Calculated properties

compound	system	method	remark	Ti Bader charge (ground state) [e]
monoclinic HfO2(010) between TiN(001) electrodes with 7.5 more O per nm²	Ti atom (bonded to 3 O at 1.92 to 2.19 Å and 3 N at 2.12 to 2.25 Å; bonded to the added O; 0.4 Å outside the electrode's outer plane) at O on N's site (0.3 Å into the electrode from the electrode's outer plane) in a stack	DFT-r2SCAN	one small model of the interface	2.13